DFT results

* a-Hf₂La₂O₇/GaN insulator-semiconductor interface: r2SCAN with hybrid band edges (remark: a learned potential made the glass; this method failed a lab check: barrier for electrons) conduction band offset (Hf₂La₂O₇ relative to GaN) 1.916 eV
* BeNb gate on a-HfO₂: r2SCAN with HSE06 band edges (remark: a learned potential made the glass; doubtful) p-SBH 4.257 eV
* film of TaS₃(10-1) (P2₁/m) on MgF₂(110) (P4₂/mnm): r2SCAN+rVV10 with HSE06 band edges (remark: this method failed a lab check: a barrier's change between two metals on one substrate) n-SBH 3.07 eV, p-SBH 6.56 eV
* I4/mcm Ba3SiO5(112) on Fm-3m Xe(110): r2SCAN+rVV10 with HSE06 band edges valence band step from Xe to Ba₃SiO₅ 4.31 eV, conduction band step from Xe to Ba₃SiO₅ 2.28 eV
* film of ZnSe(110) (F-43m) on AlInAs₂(100) (P-4m2) [zincblende (110)]: r2SCAN+rVV10 ideal work of separation 1.43 J/m², min. cross-interface atomic distance 2.41 Å, interface dipole potential step -0.17 eV
* F-43m InSb(110) on P31c Si3N4(10-10): r2SCAN+rVV10 work of separation W_sep 1.39 J/m², smallest cross-interface atomic separation 2.08 Å, interface dipole barrier -0.16 eV
* SrSnₓTi₁₋ₓO₃ (x = 0.25)/KTaO₃, coherently strained to (001)-oriented KTaO₃: a dielectric-dependent hybrid + SOC valence band step from KTaO₃ to SrSn₀.₂₅Ti₀.₇₅O₃ 0.150 eV, calculated bandgap of SrSn₀.₂₅Ti₀.₇₅O₃ 3.736 eV, calculated bandgap of KTaO₃ 3.775 eV
* Mg₃Be gate on a-HfSiO₄: r2SCAN (remark: a learned potential made the glass; this method failed a lab check: effective work function on HfO₂) effective metal work function 3.722 eV
* a-Ta₀.₇Zr₀.₃O₂.₃₅/Ge insulator-semiconductor interface: r2SCAN (remark: a learned potential made the glass; this method failed its lab check) gate dielectric density 6.533 g/cm^3, optical dielectric constant of the insulator 4.086
* film of SmRh(110) (Pm-3m) on SrGa₄(101) (I4/mmm): r2SCAN+rVV10 work of separation W_sep 2.31 J/m², smallest cross-interface atomic separation 2.45 Å, ΔΦ (SmRh relative to SrGa₄) -1.00 eV
* Sn(100) on TiSi2(001) (C54 structure): r2SCAN+rVV10 work of separation W_sep 1.77 J/m², work of adhesion (capped at twice the metal surface energy) 1.19 J/m², wetting angle θ 0 degrees, interface distance d_int 2.35 Å
* amorphous Hf0.9Lu0.1O1.95 on monolayer MoTe2: r2SCAN (remark: a learned potential made the glass; this method failed its lab check) gate dielectric density 9.032 g/cm^3, optical dielectric constant of the insulator 4.056
* La₃Fe gate on a-ZrO₂: r2SCAN with HSE06 band edges (remark: a learned potential made the glass; doubtful) p-SBH 4.343 eV
* InGaP₂(001)/NbIr interface: r2SCAN with HSE06 band edges (remark: this method failed its lab check) n-SBH 0.69 eV, p-SBH 1.04 eV
* c-BN(001)/La₂Ni₃ interface: r2SCAN interfacial energy 2.64 J/m²
* RuAl(110)/CrB-type VB(101): r2SCAN+rVV10 work of separation W_sep 4.26 J/m², work of adhesion (capped at twice the metal surface energy) 4.26 J/m², wetting angle θ 55 degrees, interface distance d_int 1.75 Å